Task: estimate the r²SCAN result for CoNi3(11-20) in P-6m2, No. 187 (3.7 Å thick).
Answer: net spin moment 1.1 μB per atom

Q: What does BLYP+U+SOC give for DyAu2Al2(100) in P4/nmm, No. 129 (4.3 Å thick)?
A: The net spin moment is 1.0 μB per atom.

Task: estimate the rVV10 result for a sheet of Ag2RuBr6 in R-3 (2 layers).
Answer: net spin moment 0.2 μB per atom

Task: estimate the PBEsol result for NbCo2Ni(0001) in R-3m, No. 166 (6.2 Å thick).
Answer: net spin moment 0.3 μB per atom

Task: estimate the LDA result for a 2D sheet of VSnS2Se2 in Pm, No. 6 (2 monolayers).
Answer: net spin moment 0.1 μB per atom

Q: What does PBEsol give for Sr2UAg2S5 in C2/m, No. 12?
A: The net spin moment is 0.2 μB per atom.

Task: estimate the r²SCAN result for Co2PtCu4 in P1, No. 1.
Answer: net spin moment 0.6 μB per atom

Q: What does PBEsol give for a (101) film of Zr2TiZn3 (about 12 Å thick ({310} on the underlying cubic axes), with Cd for the outermost Zn) (remark: doubtful: the cells may be in different spin or electronic states, so their differences needn't come from the stated change)?
A: The net spin moment is 0.1 μB per atom.

Q: What does MS-B86bl give for MnNiCu2(100) in I-4m2, No. 119 (7.2 Å thick)?
A: The net spin moment is 1.2 μB per atom.

Q: What does WC give for Ti3MnPd4(110) in P4/mmm, No. 123 (10.9 Å thick)?
A: The net spin moment is 0.1 μB per atom.

Q: What does PBEsol give for LiPrO2 in P21/c, No. 14?
A: The net spin moment is 0.5 μB per atom.

Q: What does PBEsol give for MnRhAs in P63mc, No. 186?
A: The net spin moment is 1.1 μB per atom.

Q: What does HSE06 give for RhCoZnSn in F-43m, No. 216?
A: The net spin moment is 0.4 μB per atom.

Task: estimate the r²SCAN result for Fe2Pt4Pd3(100) in C2/m, No. 12 (8.2 Å thick).
Answer: net spin moment 1.0 μB per atom

Task: estimate the HISS result for Co4PdAl5(110) in P4/mmm, No. 123 (6.0 Å thick).
Answer: net spin moment 0.6 μB per atom

Task: estimate the PBEsol result for Sr2CuFeO3S(100) in P4/nmm, No. 129 (9.6 Å thick) (remark: doubtful: a reported test of magnetic order or of stability may not show what is said of it).
Answer: net spin moment 0.5 μB per atom

Task: estimate the PBEsol result for Ti2CuAu3 in P4mm, No. 99.
Answer: net spin moment 0.1 μB per atom

Q: What does TM give for Mn3WFe2B4 in Amm2?
A: The net spin moment is 0.9 μB per atom.

Task: estimate the HISS result for Fe2Co5Ge(100) in Pbam, No. 55 (12.2 Å thick).
Answer: net spin moment 1.9 μB per atom

Q: What does r²SCAN give for SrCaMg2Co2Ga4 in P4/mmm?
A: The net spin moment is 0.2 μB per atom.

Q: What does LDA give for ScCo2Sn in P4/mmm, No. 123?
A: The net spin moment is 0.2 μB per atom.
Measurements on ScCo2Sn (Fm-3m) find a saturation moment per atom of 0.255 μB (at 4.2 or 5 K).

Task: estimate the HSE06 result for BaCaCoN2 in C2/m, No. 12.
Answer: net spin moment 0.2 μB per atom

Q: What does PBEsol give for Fe3Co2Si3 in Cmmm, No. 65?
A: The net spin moment is 0.7 μB per atom.

Task: estimate the r2SCAN+rVV10 result for a 2D sheet of NiCO5 in P1, No. 1 (2 monolayers) (remark: doubtful: the run may have ended in a false, metastable or unconverged electronic or spin state).
Answer: net spin moment 0.3 μB per atom